Calculated properties

PBEsol gives cubic N4 Sc3 Zr1 (space group Pm-3m) a mass density of 5.195 g/cm3, an average distance from each atom to its closest neighbor of 2.242 Å, an a-axis lattice constant of 4.484 Å and an average distance from the Zr site to its 6 nearest neighbors of 2.242 Å. PBEsol gives Na2AgInF6 (space group Fm-3m) a mass density of 3.767 g/cm3, an average distance from each atom to its closest neighbor of 2.301 Å, an a-axis lattice constant of 8.771 Å and an average distance from the Na site to its 12 nearest neighbors of 3.103 Å.